Computed values

| Crystal | Space group | System | expt. | Method | Remark | Result |
|---|---|---|---|---|---|---|
| Rb2S2 | P-62m | - | - | a photodiode's simulation (drift-diffusion, with HSE06's gap and AMSET on r2SCAN's bands) | - | photodiode bandwidth 1.96 GHz; bandwidth-efficiency product 1.96 GHz; saturation current density 116.8 A/cm²; quantum efficiency at 266 nm 100 % |
| FeB-type HfB | - | - | density 12.19 g/cm³ (orthorhombic) | r²SCAN | - | density 12.17 g/cm³; energy above competing phases 15 meV/atom; states at Fermi level 0.37 per eV per atom |
| YNi₅ | #191 | - | - | r2SCAN, with independent particles | - | film's extinction coefficient k at 365 nm 2.63; film's refractive index n at 365 nm 1.78 |
| BeCdGe₂As₄ | #82 | (1 1 0) facet | - | r²SCAN | - | surface energy 0.68 J/m2 |
| Cu₂TeSe₂ | #12 | (1 1 1) facet | - | r2SCAN+rVV10 | perhaps lowered by a distortion | surface energy 0.13 J/m2 |
| ZrGe2 | Cmcm | - | - | r²SCAN | - | resistivity at 300 K of a square wire 8 nm wide in r2SCAN, with any correction for spin-orbit coupling 41.2 μΩ cm; Drude lifetime of the electrons at 300 K in r2SCAN, with any correction for spin-orbit coupling 14.3 fs; phonon-limited resistivity at 77 K by Ziman's formula in r2SCAN, with any correction for spin-orbit coupling 3.52 μΩ cm; plasma energy in r2SCAN, with any correction for spin-orbit coupling 3.57 eV; rise of the phonon-limited resistivity with temperature at 300 K 0.371 % per K; ratio of the highest to the lowest resistivity by direction in r2SCAN, with any correction for spin-orbit coupling 3.79 |
| CsAlF4 | P-62m | - | - | a fit to the RPA's screening (on r2SCAN's bands) | - | inverse range of the screening 1.41 Å⁻¹ |
| Hf₃MnIr₂ | #65 | - | - | time-dependent r2SCAN | - | main peak of electron energy loss by TDDFT 22.3 eV |
| high-temperature Na₂Ti₃Cl₈ | - | - | - | r2SCAN+U | the magnetic order is undecided | largest atomic moment 1.57 μB; magnetisation 0.07 T; lead of parallel spins over the best other order -17 meV per magnetic atom |
| MgHg4Te5 | I-4m2 | - | - | HSE06 | - | calculated band gap 0.44 eV |
| ThRh₄Zn₃ | #166 | - | - | r²SCAN | - | net moment 0.00 μB/atom |
| Rb₅CuO₂S | #123 | (1 0 1) facet | - | r2SCAN+rVV10 | - | surface energy 0.32 J/m2 |
| TlZn₃GaO₆ | #160 | - | - | HSE06 | - | calculated band gap 2.03 eV |
| La2Au3Al4Ge | P4mm | - | - | r²SCAN | - | bulk modulus 98 GPa |
| In₃Se₂S₂ | #166 | - | - | r²SCAN | - | energy of formation -0.66 eV/atom |
| Li₂Sr₂Ge₅O₁₃ | #2 | - | - | DD-r2SCANH with spin-orbit coupling | - | calculated band gap 7.08 eV |